detailed balance with unit sticking on optB88-vdW//rev-vdW-DF2 gives Al(CH3CH(CH2)CH3)Cl2 adsorbed on Al/Cu-terminated η2-CuAl(001) (axes b < c < a) (remark: the same calculation in rev-vdW-DF2 missed its lab check on binding energies) a log10 of the desorption rate constant in s⁻¹ (200 °C) of -6.1, a log10 of the desorption rate constant in s⁻¹ (300 °C) of -1.9 and a log10 of the desorption rate constant in s⁻¹ (400 °C) of 1.0.